an extra Ir atom in amorphous Zn2SiO4, charge 0, mean over cells
functional: r2SCAN+rVV10 on r2SCAN geometries
remark: not checked against measurements; a learned potential made the glass; charge or spin leaves the guest in some cells
Em for migration 10 Å away from the lowest-energy site: 2.49 eV

Zn atom inserted into amorphous Zr2Al2O7, q = +2 e, averaged over the simulation cells
functional: DFT-r2SCAN
remark: not checked against measurements; a learned potential made the glass; a lower path may be missing
Em for migration 10 Å away from the lowest-energy site: 2.38 eV

Y atom inserted into amorphous Si2N2O, q = +1 e, averaged over the simulation cells
functional: DFT-r2SCAN
remark: not checked against measurements; a learned potential made the glass; the guest binds to a flaw of the glass in some cells; a lower path may be missing; the glass settles at the lowest site, which raises the barrier
Em for migration 10 Å away from the lowest-energy site: 4.86 eV

chromium interstitial in hydrogenated SiCN glass, 39 at.% hydrogen, q = 0 e, averaged over the simulation cells
functional: PBEsol on r2SCAN geometries
remark: not checked against measurements; the glass is a bond-switching model; a lower path may be missing; a saddle is unconfirmed
Em for migration 10 Å away from the lowest-energy site: 2.46 eV

W atom inserted into amorphous SiO2, q = +1 e, averaged over the simulation cells
functional: DD-PBE0 on r2SCAN geometries
remark: the same calculation in r2SCAN missed its lab check; a learned potential made the glass; an electronic state is unsure
Em for migration 10 Å away from the lowest-energy site: 1.76 eV

additional nickel atom in an amorphous SiBCN matrix containing 8% hydrogen, q = 0 e, averaged over the simulation cells
functional: PBEsol on r2SCAN geometries
remark: not checked against measurements; the glass is a bond-switching model; the guest binds to a flaw of the glass in some cells; a lower path may be missing
Em for migration 10 Å away from the lowest-energy site: 2.58 eV

Li atom inserted into amorphous GeSe, q = +1 e, averaged over the simulation cells
functional: DD-PBE0 on r2SCAN geometries
remark: not checked against measurements; a learned potential made the glass
Em for migration 10 Å away from the lowest-energy site: 0.61 eV

Ti atom inserted into amorphous Al3O3N, q = 0 e, averaged over the simulation cells
functional: DFT-r2SCAN
remark: not checked against measurements; a learned potential made the glass; charge or spin leaves the guest in some cells
Em for migration 10 Å away from the lowest-energy site: 3.12 eV

Cs atom inserted into amorphous Si2N2O, q = +1 e, averaged over the simulation cells
functional: DD-PBE0 on r2SCAN geometries
remark: not checked against measurements; a learned potential made the glass; the guest binds to a flaw of the glass in some cells; the glass settles at the lowest site, which raises the barrier; a lower path may be missing
Em for migration 10 Å away from the lowest-energy site: 7.29 eV